DFT results

With rVV10, we obtain for SrPbCu2O2Te2 [P3m1, trigonal] a B_0 of 53 GPa.

With AFQMC, we obtain for rock-salt SrO [Fm-3m] a B_0 of 94 GPa. When it is measured, the bulk modulus is 90.6 GPa (isothermal, powder XRD compression).

Calculations on the calcium zinc silicide CaZn2Si [R-3m, rhombohedral] with PET-MAD-S 1.6 (machine-learned potential) yield a B_0 of 52 GPa.

With PET-OMAD-S (machine-learned potential), we obtain for intermetallic Cu2IrMg [P4/mmm, tetragonal] a B_0 of 151 GPa.

Calculations on Ag3GeS4 [I-42m, tetragonal] with GGA-PBEsol yield a B_0 of 69 GPa.

With MACE-MPA-0 (machine-learned potential), we obtain for Cu2CdGeSe3Te [Cm, monoclinic] a B_0 of 49 GPa.

Calculations on Ti4Ga3 [P6/mmm] with PET-MAD-S 1.6 (machine-learned potential) yield a B_0 of 108 GPa.

Calculations on PbTe (lead monotelluride) [P6_3/mmc, hexagonal] with PET-OMAD-S (machine-learned potential) yield a B_0 of 37 GPa. In the lab, PbTe (cubic, Fm-3m) shows a bulk modulus of 41.3 GPa (from single-crystal elastic constants).